Computed values

| Formula | Space group | Case | Method | γ_surf [J m-2] |
|---|---|---|---|---|
| BaMgO2 | Cmcm | (011) surface | r2SCAN | 0.91 |
| YMn2Si2 | I4/mmm | (001) surface | r2SCAN | 1.91 |
| full-Heusler Sr₂AuBi | - | (110)-oriented surface | r2SCAN | 0.54 |
| CdIn₂SeS₃ | Imm2 | (013)-oriented surface | r2SCAN | 0.47 |
| Sr₄Al₂O₆(O₂) | P2₁/c | (001)-oriented surface | r2SCAN | 0.53 |
| Y₂Rh₃Ge | R3̄m | (213̄1)-oriented surface | r2SCAN | 1.67 |
| κ-Hf₉W₄Co | - | (112̄0)-oriented surface, no spin | r2SCAN | 2.41 |
| TiCoGe | P6̄2m | (202̄1)-oriented surface | r2SCAN | 1.96 |
| NbF₄ | I4/mmm | (102)-oriented surface | r2SCAN | 0.28 |
| TiVO₃ | R3c | (101̄4)-oriented surface | r²SCAN+U+rVV10 | 1.89 |
| Ta₃Nb₈SbO₂₈F₄ | Cmmm | (010)-oriented surface | r2SCAN | 0.64 |
| LaCo3Si2 | Imma | (110) surface, no spin | r2SCAN | 1.94 |
| Pb₃SiO₅ | P2₁ | (101)-oriented surface | r2SCAN | 0.30 |
| Ag₈Cd₃HfGe₄Te₁₂Se₄ | Cm | (001)-oriented surface | r²SCAN+rVV10 | 0.32 |
| Sr₃AgSn₃ | C2/m | (001)-oriented surface | PBEsol | 0.62 |
| Y₄In₂O | P2₁/m | (001)-oriented surface | r²SCAN+rVV10 | 1.16 |